At the r²SCAN level, BaSr₄Ir in C2/c shows a site-projected magnetic moment of Ba of 0.10 Bohr magnetons. At the r²SCAN level, Sr₃Zn₇Al₂ in R3̄m shows an average QTAIM charge of Sr of 1.26 e, an average QTAIM charge of Zn of -0.65 e and an average QTAIM charge of Al of 0.37 e.